DFT results

Compound  Space group  System  Functional  Result
ScZrPd6  P63/mmc  -  r2SCAN  volume per atom 15.9 Å^3/atom
Ag₂ZnSiTe₄  No. 82  -  HSE06  calculated direct band gap 1.53 eV
YNbN2  P63/mmc  temperature: 300, mass of: N, mass: 28.0  Boltzmann equation in r2SCAN, with N's mass set to 28  average phonon linewidth-to-frequency ratio at 300 K from the r2SCAN Boltzmann transport equation with the mass of one element modified 0.34 %; wave-like tunneling fraction of the lattice thermal conductivity at 300 K from the Boltzmann transport equation in r2SCAN with the mass of one element altered 0.30 %; r2SCAN BTE 4ph share of heat-carrying phonon scattering at T = 300 K with mass substitution on one element 2.3 %; Λ50 at 300 K (phonon BTE, r2SCAN, mass of one element changed) 56.9 nm
CsGd₂CuS₄(001) surface  No. 63  -  r2SCAN+rVV10  specific surface energy 0.61 J m-2